Calculated properties

With a fit to the RPA's screening (on r2SCAN's bands), we obtain for CaV2O6 (C2/m) an inverse range of the dielectric screening of 1.33 Å⁻¹. With a fit to the RPA's screening (on r2SCAN's bands), we obtain for CuAl3As2Se2 (P-4m2) an inverse range of the dielectric screening of 1.20 Å⁻¹. With a fit to the RPA's screening (on r2SCAN's bands), we obtain for Cd3SiO5 (P-43m) an inverse range of the dielectric screening of 1.40 Å⁻¹. With a fit to the RPA's screening (on r2SCAN's bands), we obtain for CdSiAsP (Cc) an inverse range of the dielectric screening of 1.22 Å⁻¹. Calculations on gamma-In2Se3 (P61) with a fit to the RPA's screening (on r2SCAN's bands) yield an inverse range of the dielectric screening of 1.17 Å⁻¹.